First-principles data

formula  symmetry  functional  density of states within about 0.2 eV of the Fermi level [states/eV per atom]  spin polarisation near the Fermi level [%]  largest spin moment on one atom [μB]
Ni$_{5}$CoPtFe  P4/mmm  PBEsol  1.143  -65.59  2.848